MACE-MPA-0 (machine-learned potential) predicts that SrPbHf2O6 (#125) has an atomic volume of 14 Å³ per atom.